| Crystal | Theory | Nb-Cl distance (new bond in the first product) [Å] | Nb-Cl Mayer bond order (new bond in the first product) | Hirshfeld charge on the Nb in the first product [e] | Si-I distance (new bond in the second product) [Å] | Si-I Mayer bond order (new bond in the second product) | Hirshfeld charge on the Si in the second product [e] |
|---|---|---|---|---|---|---|---|
| vapor-phase ligand metathesis of NbI5 with SiCl4 giving NbClI4 and SiCl3I | ωB97X-D3(BJ) | 2.30 | 1.17 | 0.51 | 2.39 | 1.24 | 0.29 |